Computed values

Within PBE+D3(BJ), Re substituting for Mo (site 3 of 4) in Mo4S7Se (space group P3m1) (1 in 16) is found to have a ΔE_sub of 1.63 eV.
Within r2SCAN+D3(BJ), the (010) surface of monoclinic GaInN2 (space group Cm) (6.7 Å thick) (remark: doubtful: it includes the strain energy of another functional's geometry) is found to have a surface energy γ of 1.77 J/m2.
Within DFT-PBEsol, the point defect O_i^0 in rhombohedral NiFe (space group R-3m) (32-atom supercell) is found to have a largest host-atom relaxation distance of 0.130 Å.
Within PBE+D3(BJ), the (10-10) surface of aluminum nitride (AlN) (10.8 Å thick) (remark: doubtful: it includes the strain energy of another functional's geometry) is found to have a surface energy γ of 2.61 J/m2.
Experiment gives SiO2 (amorphous) a mean surface energy of 0.259 J/m² (296 K, surface enthalpy, dried precipitated silica gel, heat of solution calorimetry). The (010) surface of orthorhombic silica (SiO2) (space group Pna2_1) (14.1 Å thick) was studied in BKS (force field) (remark: doubtful), where its surface energy γ equals 2.80 J/m2.
Within DFT (r2SCAN), the (010) surface of monoclinic Ga3In3Sb2As4 (space group Cm) (19.2 Å thick) is found to have an average nearest-neighbor distance ⟨dNN⟩ of 2.542 Å, a film thickness t from the outermost nuclear positions of 17.94 Å and a minimum distance between any two atoms of 2.446 Å.
Within DFT (LDA), a nanosheet of monoclinic VInSe4 (space group P2/m) (number of layers: 1) is found to have a DOS near EF (about ±0.2 eV) of 0.653 states/eV per atom and a maximum atom-resolved spin moment of 0.000 μB.
The (0001) surface of dhcp aluminum (4.7 Å thick) was studied in PBEsol+D3(BJ) (remark: doubtful), where its DOS near EF (about ±0.2 eV) equals 0.471 states/eV per atom.
VNiSi (space group F-43m) was studied in optB88-vdW, where its DOS near EF (about ±0.2 eV) equals 1.354 states/eV per atom, its avg. Fermi velocity vF equals 1.318 10⁵ m/s, its spin polarization near the Fermi level equals 82.33 % and its maximum atom-resolved spin moment equals 0.797 μB.
A nanosheet of orthorhombic aluminum oxychloride (AlOCl) (space group Pmmn) (number of layers: 2) was studied in PBE+D3(BJ), where its computed bandgap equals 5.85 eV.
Experiment gives ZrO2 (phase not stated) an electron affinity of 2.5 eV. Within DFT-PBEsol, the (100) surface of orthorhombic zirconia (ZrO2) (space group Pca2_1) (7.9 Å thick) is found to have an electron affinity (EA) of 3.75 eV.
The (110) surface of NiCu3 (space group Pmmm) (4.2 Å film) was studied in DFT-PBE, where its surface energy γ equals 1.46 J/m2.
Within DFT-PBE, the (100) surface of orthorhombic GeTiO4 (space group Cmmm) (13.0 Å thick) is found to have an electron affinity (EA) of 5.98 eV.
Within DFT-PBEsol, orthorhombic Hg2Rb (space group Imma) is found to have a DOS near EF (about ±0.2 eV) of 0.557 states/eV per atom.
Within DFT-PBE, the (010) surface of orthorhombic AlCuPt (space group Ima2) (6.5 Å thick) is found to have a DOS near EF (about ±0.2 eV) of 0.414 states/eV per atom.
Within PET-OMat-S (machine-learned potential), trigonal Hf2CrCN2 (space group P3m1) is found to have a lowest zone-centre optic mode frequency (negative when imaginary) of 87.40 cm⁻¹.